Simulation summary

With ωB97M-V on a saddle from the learned potential OrbMol-v2, we obtain for the gas-phase reaction MoO2Br2 + Si(NH2)3 → MoOBr2 + Si(O)(NH2)3 (second reactant: a molecular model of a K centre, which is a threefold Si with an unpaired electron; surface modeled: silicon nitride) (remark: not checked against measurements; DFT didn't confirm this saddle) a transition-state electronic energy relative to the separated reactants (doublet path, step 2 of 2) of 43.1 kJ/mol.
With HISS, we obtain for the C_S defect in 2H-WS2 (total magnetic moment 0 μB for q = 0 and 1 μB for q = -1) (remark: from an extrapolated curve; such barriers missed their lab check, and real ones can be far lower) a classical thermal barrier for electron capture from the 1D configuration-coordinate model, starting charge state 0 of 0.75 eV.
Calculations on an H atom (neighbours Ga at 1.70 Å (which has 4 O), Ga at 1.90 Å (4 O), In at 2.38 Å (4 O); nearest O at 2.43 and 2.48 Å) at an O vacancy holding one H (charge +1; as H on metal; the missing O was bonded to 1 In and 3 Ga; nearest metals Ga at 1.9 Å, Ga at 1.9 Å, Ga at 2.2 Å, In at 2.3 Å and Ga at 3.4 Å) in amorphous In-Ga mixed oxide with a molar In-to-Ga ratio of 1:2 with r2SCAN (remark: such values missed their lab check, which had only other elements; a learned potential made the glass) yield a nuclear quadrupole coupling constant C_Q of ²H of 0.066 MHz and a ηQ of 0.19.
Calculations on the TS of the ligand exchange TaI5(g) + BCl3(g) → TaClI4(g) + BCl2I(g) (elementary reaction 1 of 2 in the spin-singlet route) with ωB97X-D3(BJ) yield a Ta–I separation for the bond that undergoes scission in the reaction of 2.74 Å, a Mayer bond order for the tantalum–iodine bond that undergoes cleavage in the reaction of 0.95, a B–Cl separation for the bond that undergoes scission in the reaction of 1.83 Å, a Mayer bond order for the boron–chlorine bond that undergoes cleavage in the reaction of 1.01, a r_Ta–Cl (bond formed during the reaction) of 2.75 Å and a Mayer bond order of the Ta–Cl bond formed in the reaction of 0.37.
With r2SCAN ΔSCF on r2SCAN+rVV10 geometries, we obtain for a C atom (bonded to H and 2 C; one of 3 alike) of intact adsorbed pyridine on bare α-Al2O3(1-102) (coverage 0.82 per nm²) a C 1s binding energy (referenced to the vacuum level of the adsorbate-free surface, calibrated to one measured line) of 291.16 eV.
With HSE06, we obtain for the Ti_Hf-La_Zr associate in hafnium zirconium oxide HfZrO4 (Pc) (atomically ordered alloy, global-minimum geometry for each charge state q) (remark: the pair may not be bound; not checked against measurements) a relaxation volume at charge -3, Fermi level at the top of the valence band of 17.2 Å3 and a relaxation volume in charge state -3 with the Fermi level at the conduction band minimum of 12.0 Å3.
With r2SCAN+rVV10 + transition-state theory with a kT/h prefactor, we obtain for an intact Si-Si bond near the interface of SiO2 atop strain-relaxed Si0.25Ge0.75(001) (0.7 Å into the Si0.25Ge0.75 from interface 2, total charge 0, reaction: Si-Si + H2O → Si-OH + H-Si) (remark: one path at one site in one model; the bonds that change differ from those named; the reactants have a lower arrangement; not checked against measurements) a log10 of the ZPE-corrected forward rate constant in s⁻¹ at 125 °C of -6.6 and a log10 of the ZPE-corrected forward rate constant in s⁻¹ at 400 °C of 1.6.
With r2SCAN, we obtain for a Ga vacancy near the interface of SiO2 on polar Al0.25Ga0.75N (5.8 Å deep in Al0.25Ga0.75N, measured from interface 1 (metal-polar (0001) face of Al0.25Ga0.75N against SiO2), 4 N neighbours) (remark: one site in one model; not converged with the cell's size; an unsure charge correction; the same calculation in HSE06 missed its lab check) a U_eff (q = -2) of 0.45 eV.